Ca3NSb (Pm-3m) by DFT-PBE → maximum zone-centre vibrational frequency of the computational cell 410.0 cm^-1